[r2SCAN] InGaZnO4 with an amorphous structure, In atom (bonded to 5 O; 3.88 Å from the defect) at an O vacancy holding two H (charge 0; as two H on metals; the missing O was bonded to 1 In, 1 Ga and 1 Zn; nearest metals Ga at 1.8 Å, Zn at 2.2 Å, In at 2.3 Å, Zn at 2.8 Å and Ga at 3.6 Å) (remark: not checked against measurements; a learned potential made the glass; includes a lasting rearrangement of the glass; with the core hole its sign may differ): ΔE_B(In 1s, initial state) with respect to the pristine-film In average = 0.27 eV, In 1s binding energy shift in the initial-state approximation, relative to the same atom without the defect = -0.12 eV
[r2SCAN] amorphous In2O3, In atom (bonded to 5 O; 3.00 Å from the defect) at an O vacancy (charge 0; the missing O was bonded to 4 In; nearest metals In at 1.8 Å, In at 2.0 Å, In at 2.6 Å, In at 3.0 Å and In at 3.7 Å) (remark: not checked against measurements; a learned potential made the glass; it may ionize in a larger cell; with the core hole its sign may differ): ΔE_B(In 1s, initial state) with respect to the pristine-film In average = 0.24 eV, In 1s binding energy shift in the initial-state approximation, relative to the same atom without the defect = 0.34 eV
[r2SCAN] amorphous oxide of In and Ga in the atomic ratio 1:1, In atom (bonded to 6 O; 2.57 Å from the defect) at interstitial H (charge -1; as a hydroxyl; nearest metals Ga at 2.5 Å, In at 2.6 Å, In at 2.8 Å, In at 2.9 Å and In at 3.0 Å) (remark: not checked against measurements; a learned potential made the glass; metals trap two of the electrons, and in HSE06 such forms are almost never as stable as charge +1; includes a lasting rearrangement of the glass; without the cell's charged background, about 0.2 eV higher per unit of positive charge; with the core hole its sign may differ): ΔE_B(In 1s, initial state) with respect to the pristine-film In average = -0.44 eV, In 1s binding energy shift in the initial-state approximation, relative to the same atom without the defect = -0.12 eV